Calculated properties

a-Al2O3 slab with 7.2 surface OH per nm², inhibitor layer of CF3COOH (bound by CF3COOH + OH* → C2O2F3* + H2O), in-plane cell area 1.11 nm²
functional: r2SCAN+rVV10
remark: this method missed its lab check on layers' densities and losses; one patch of a glass that a learned potential made; the slab has a lower form
saturation coverage (until sites run out or further molecules gain over 0.9 eV less than the first): 3.6 molecules per nm²

clean Mo(110), inhibitor layer of 1,3-diisopropylimidazol-2-ylidene (bound by IiPr → C9H15N2* + ½ H2), in-plane cell area 1.54 nm²
functional: optB88-vdW//r2SCAN+rVV10
remark: r2SCAN+rVV10 missed its lab check on layers' densities and losses
saturation coverage (until sites run out or further molecules gain over 2.0 eV less than the first): 2.0 molecules per nm²

clean W(110), inhibitor layer of pyridine (bound by pyridine → C5H4N* + ½ H2), in-plane cell area 1.48 nm²
functional: rev-vdW-DF2//r2SCAN+rVV10
remark: r2SCAN+rVV10 missed its lab check on layers' densities and losses
saturation coverage (until sites run out or further molecules gain over 2.0 eV less than the first): 4.7 molecules per nm²

clean Cu(111), inhibitor layer of pinacolborane (bound by HBpin → BC6H12O2* + ½ H2), in-plane cell area 1.48 nm²
functional: optB88-vdW//r2SCAN+rVV10
remark: r2SCAN+rVV10 missed its lab check on layers' densities and losses
saturation coverage (until sites run out or further molecules gain over 0.5 eV less than the first): 2.7 molecules per nm²

amorphous Si3N4 with 4.3 NH2 and 4.3 NH per nm², inhibitor layer of (3-aminopropyl)triethoxysilane (bound by APTES → SiC9H22NO3* + H*, opening a bond of the surface), 1.16 nm² cell
functional: HSE06-D3(BJ)//r2SCAN+rVV10
remark: r2SCAN+rVV10 missed its lab check on layers' densities and losses; one patch of a glass that a learned potential made; sensitive to the site; the slab has a lower form; this layer may not form
saturation coverage (until sites run out or further molecules gain over 0.5 eV less than the first): 1.7 molecules per nm²

clean Ru(0001), inhibitor layer of phenylphosphonic acid (bound by PhPO3H2 → PC6H6O3* + ½ H2), in-plane cell area 1.57 nm²
functional: optB88-vdW//r2SCAN+rVV10
remark: r2SCAN+rVV10 missed its lab check on layers' densities and losses
saturation coverage (until sites run out or further molecules gain over 2.0 eV less than the first): 1.9 molecules per nm²

a-MoO3 surface (4.1 OH nm⁻²) representing the native oxide of molybdenum, inhibitor layer of trimethoxy(propyl)silane (bound by Si(nPr)(OMe)3 → SiC5H13O2* + CH3O*), in-plane cell area 1.46 nm²
functional: rev-vdW-DF2//r2SCAN+rVV10
remark: r2SCAN+rVV10 missed its lab check on layers' densities and losses; not fully relaxed; one patch of a glass that a learned potential made; the reference surface relaxed to a lower form
saturation coverage (until sites run out or further molecules gain over 0.5 eV less than the first): 1.4 molecules per nm²

a-SiO2 slab with 4.1 surface OH per nm², inhibitor layer of (tert-butyl)(dimethylamino)dimethylsilane (bound by SiMe2(tBu)(NMe2) + H* → SiC6H15* + C2H7N), in-plane cell area 1.45 nm²
functional: HSE06-D3(BJ)//r2SCAN+rVV10
remark: r2SCAN+rVV10 missed its lab check on layers' densities and losses; one patch of a glass that a learned potential made; the slab has a lower form
saturation coverage (until sites run out or further molecules gain over 0.6 eV less than the first): 2.1 molecules per nm²

a-HfO2 slab with 6.7 surface OH per nm², inhibitor layer of diethyl disulfide (bound by Et2S2 → Et2S2*), in-plane cell area 1.19 nm²
functional: ωB97M-V//r2SCAN+rVV10
remark: r2SCAN+rVV10 missed its lab check on layers' densities and losses; one more molecule would fit; one patch of a glass that a learned potential made; this layer may not form
saturation coverage (until sites run out or further molecules gain over 0.5 eV less than the first): 0.8 molecules per nm²

bare TiN(100) slab, inhibitor layer of acetic acid (bound by AcOH → C2H3O2* + ½ H2), in-plane cell area 1.78 nm²
functional: optB88-vdW//r2SCAN+rVV10
remark: r2SCAN+rVV10 missed its lab check on layers' densities and losses
saturation coverage (until sites run out or further molecules gain over 1.5 eV less than the first): 5.6 molecules per nm²

bare TiC(100) slab, inhibitor layer of butanethiol (bound by BuSH → C4H9S* + H*), in-plane cell area 1.21 nm²
functional: optB88-vdW//r2SCAN+rVV10
remark: r2SCAN+rVV10 missed its lab check on layers' densities and losses
saturation coverage (until sites run out or further molecules gain over 0.5 eV less than the first): 2.5 molecules per nm²